MACE-MPA-0 (machine-learned potential) gives intermetallic CoPt<sub>4</sub>Ni<sub>4</sub> (I4/mmm) a VRH shear modulus G of 76.66 GPa, an E<sub>VRH</sub> of 205.7 GPa, a C<sub>11</sub> of 328.9 GPa, a C<sub>12</sub> of 148.1 GPa, a C<sub>13</sub> of 181.4 GPa and a C<sub>33</sub> of 272.1 GPa.

PET-OMAD-S (machine-learned potential) gives MgZnCd4S2Se4 (Cm) a VRH shear modulus G of 16.90 GPa, an E<sub>VRH</sub> of 45.93 GPa, a frequency of the highest optical mode at Γ in the computed cell of 331.0 1/cm, an energy relative to the composition-weighted average of MgZn<sub>5</sub>S<sub>2</sub>Se<sub>4</sub> and MgCd<sub>5</sub>S<sub>2</sub>Se<sub>4</sub> in their Cm forms of 3.825 meV atom⁻¹, a Hill-averaged Poisson ratio of 0.359 and a longitudinal sound velocity v<sub>l</sub> (polycrystalline) of 3.929 km s⁻¹.

GGA-PBEsol predicts that beryllium peroxide (Pa-3) has a VRH shear modulus G of 169.2 GPa, an E<sub>VRH</sub> of 401.7 GPa, a C<sub>11</sub> of 363.4 GPa, a C<sub>12</sub> of 138.7 GPa, a C<sub>44</sub> of 222.8 GPa and a Hill-averaged Poisson ratio of 0.187.

rVV10 predicts that Sn2Sb2Se5 (P-3m1) has a VRH shear modulus G of 24.51 GPa, an E<sub>VRH</sub> of 61.61 GPa, a C<sub>11</sub> of 83.06 GPa, a C<sub>12</sub> of 25.26 GPa and a C<sub>13</sub> of 28.84 GPa.

PET-OMat-S (machine-learned potential) gives intermetallic Ag<sub>2</sub>Cu<sub>2</sub>In (R-3m) a VRH shear modulus G of 22.00 GPa, an E<sub>VRH</sub> of 60.56 GPa, a C<sub>11</sub> of 124.2 GPa, a C<sub>12</sub> of 92.47 GPa, a C<sub>13</sub> of 47.47 GPa and a C<sub>33</sub> of 118.9 GPa.

PET-MAD-S 1.6 (machine-learned potential) predicts that the yttrium antimonide Y<sub>2</sub>Sb (P4/nmm) has a VRH shear modulus G of 34.51 GPa, an E<sub>VRH</sub> of 86.68 GPa, a C<sub>11</sub> of 92.81 GPa, a C<sub>12</sub> of 43.57 GPa, a C<sub>13</sub> of 29.62 GPa and a C<sub>33</sub> of 146.0 GPa.

SevenNet-l3i5 (machine-learned potential) predicts that intermetallic Sr<sub>2</sub>Pd<sub>2</sub>Ag (P4/mbm) has a VRH shear modulus G of 18.10 GPa, an E<sub>VRH</sub> of 48.36 GPa, a C<sub>11</sub> of 62.56 GPa, a C<sub>12</sub> of 37.10 GPa, a C<sub>13</sub> of 42.70 GPa and a C<sub>33</sub> of 76.66 GPa.

GGA-PBEsol predicts that the sodium silver indium chloride NaAg<sub>2</sub>InCl<sub>6</sub> (R3) has a VRH shear modulus G of 7.80 GPa, an E<sub>VRH</sub> of 21.75 GPa, a C<sub>11</sub> of 49.20 GPa and a C<sub>12</sub> of 33.66 GPa.

PET-OMat-S (machine-learned potential) predicts that intermetallic Hf<sub>2</sub>MoRu (P4/mmm) has a VRH shear modulus G of 64.25 GPa, an E<sub>VRH</sub> of 171.9 GPa, a C<sub>11</sub> of 268.1 GPa, a C<sub>12</sub> of 142.1 GPa, a C<sub>13</sub> of 124.5 GPa and a C<sub>33</sub> of 266.9 GPa.

MACE-MPA-0 (machine-learned potential) predicts that intermetallic TaPd<sub>9</sub>InGa (I4/mmm) has a VRH shear modulus G of 67.97 GPa, an E<sub>VRH</sub> of 179.4 GPa, a C<sub>11</sub> of 269.6 GPa, a C<sub>12</sub> of 98.22 GPa, a C<sub>13</sub> of 134.3 GPa and a C<sub>33</sub> of 220.4 GPa.

SevenNet-0 (machine-learned potential) gives CdZnGe<sub>2</sub>O<sub>6</sub> (C2/c) a VRH shear modulus G of 32.66 GPa, an E<sub>VRH</sub> of 84.91 GPa, a Hill-averaged Poisson ratio of 0.300, a longitudinal sound velocity v<sub>l</sub> (polycrystalline) of 4.742 km s⁻¹, a transverse acoustic velocity v<sub>T</sub> in polycrystalline form of 2.535 km s⁻¹ and a Debye temperature from elastic constants of 352.4 K.

EAM (force field) predicts that intermetallic Pt<sub>3</sub>Ag<sub>2</sub> (I4/mmm) has a VRH shear modulus G of 47.92 GPa, an E<sub>VRH</sub> of 130.2 GPa, a C<sub>11</sub> of 273.5 GPa, a C<sub>12</sub> of 115.3 GPa, a C<sub>13</sub> of 125.9 GPa and a C<sub>33</sub> of 158.1 GPa.

GGA-PBEsol gives Rb<sub>2</sub>K<sub>2</sub>OBr<sub>2</sub> (I4/mmm) a VRH shear modulus G of 8.38 GPa, an E<sub>VRH</sub> of 21.46 GPa, a C<sub>11</sub> of 36.70 GPa, a C<sub>12</sub> of 7.17 GPa and a C<sub>13</sub> of 7.03 GPa.

rigid-ion Morse (force field) predicts that SrMg2Zn2O5 (C2/m) has a VRH shear modulus G of 65.11 GPa, an E<sub>VRH</sub> of 161.9 GPa, a frequency of the highest optical mode at Γ in the computed cell of 702.8 1/cm, a Hill-averaged Poisson ratio of 0.243, a longitudinal sound velocity v<sub>l</sub> (polycrystalline) of 6.114 km s⁻¹ and a transverse acoustic velocity v<sub>T</sub> in polycrystalline form of 3.560 km s⁻¹.

PET-OMat-S (machine-learned potential) predicts that Sr3CaZn2 (P4/mmm) has a VRH shear modulus G of 12.73 GPa, an E<sub>VRH</sub> of 31.03 GPa, a C<sub>11</sub> of 39.49 GPa, a C<sub>12</sub> of 8.19 GPa, a C<sub>13</sub> of 11.11 GPa and a C<sub>33</sub> of 27.13 GPa.

GGA-PBEsol gives the lithium niobium oxide Li<sub>6</sub>Nb<sub>2</sub>O<sub>7</sub> (P-1) a VRH shear modulus G of 65.02 GPa, an E<sub>VRH</sub> of 160.7 GPa and a Hill-averaged Poisson ratio of 0.235.

SevenNet-0 (machine-learned potential) gives intermetallic RuCo<sub>2</sub>Ag (P3m1) a VRH shear modulus G of 52.58 GPa, an E<sub>VRH</sub> of 145.8 GPa, a C<sub>11</sub> of 321.8 GPa, a C<sub>12</sub> of 220.0 GPa, a C<sub>13</sub> of 128.3 GPa and a C<sub>33</sub> of 343.2 GPa.

GGA-PBEsol gives Cs<sub>3</sub>AlGa<sub>2</sub>Bi<sub>3</sub>H<sub>3</sub> (R3) a VRH shear modulus G of 13.30 GPa, an E<sub>VRH</sub> of 33.56 GPa, a frequency of the highest optical mode at Γ in the computed cell of 1570 1/cm, an energy relative to the composition-weighted average of CsGaBiH and CsAlBiH in their P3m1 forms of 1.935 meV atom⁻¹, a Hill-averaged Poisson ratio of 0.262 and a longitudinal sound velocity v<sub>l</sub> (polycrystalline) of 2.692 km s⁻¹.

HSE predicts that MgGeSbAs (I2<sub>1</sub>2<sub>1</sub>2<sub>1</sub>) has a VRH shear modulus G of 25.25 GPa, an E<sub>VRH</sub> of 65.08 GPa, a Hill-averaged Poisson ratio of 0.289, a longitudinal sound velocity v<sub>l</sub> (polycrystalline) of 4.399 km s⁻¹, a transverse acoustic velocity v<sub>T</sub> in polycrystalline form of 2.398 km s⁻¹ and a Debye temperature from elastic constants of 263.0 K.

MACE-MPA-0 (machine-learned potential) gives Ta2WMn (P4/mmm) a VRH shear modulus G of 101.6 GPa, an E<sub>VRH</sub> of 273.1 GPa, a C<sub>11</sub> of 467.1 GPa, a C<sub>12</sub> of 201.5 GPa, a C<sub>13</sub> of 212.2 GPa and a C<sub>33</sub> of 440.8 GPa.

SevenNet-0 (machine-learned potential) gives intermetallic Ta<sub>4</sub>V<sub>2</sub>MnCo<sub>5</sub> (Amm2) a VRH shear modulus G of 46.55 GPa, an E<sub>VRH</sub> of 129.7 GPa, a frequency of the highest optical mode at Γ in the computed cell of 267.9 1/cm, an energy relative to the composition-weighted average of Ta<sub>2</sub>VMn<sub>3</sub> and Ta<sub>2</sub>VCo<sub>3</sub> in their P63/mmc forms of 9.673 meV atom⁻¹, a Hill-averaged Poisson ratio of 0.393 and a longitudinal sound velocity v<sub>l</sub> (polycrystalline) of 4.664 km s⁻¹.

MACE-MPA-0 (machine-learned potential) gives strontium zinc oxide (P3<sub>1</sub>21) a VRH shear modulus G of 29.28 GPa, an E<sub>VRH</sub> of 79.05 GPa, a C<sub>11</sub> of 132.2 GPa, a C<sub>12</sub> of 79.48 GPa, a C<sub>13</sub> of 63.45 GPa and a C<sub>33</sub> of 118.3 GPa.

r²SCAN gives the zinc lead selenide ZnPb<sub>3</sub>Se<sub>4</sub> (Pm-3m) a VRH shear modulus G of 28.55 GPa, an E<sub>VRH</sub> of 72.78 GPa, a Hill-averaged Poisson ratio of 0.274, a longitudinal sound velocity v<sub>l</sub> (polycrystalline) of 3.463 km s⁻¹, a transverse acoustic velocity v<sub>T</sub> in polycrystalline form of 1.931 km s⁻¹ and a Debye temperature from elastic constants of 212.9 K.

SevenNet-l3i5 (machine-learned potential) gives Au3In2Bi (Cmcm) a VRH shear modulus G of 12.33 GPa, an E<sub>VRH</sub> of 34.97 GPa, a Hill-averaged Poisson ratio of 0.418, a longitudinal sound velocity v<sub>l</sub> (polycrystalline) of 2.728 km s⁻¹, a transverse acoustic velocity v<sub>T</sub> in polycrystalline form of 1.024 km s⁻¹ and a Debye temperature from elastic constants of 119.6 K.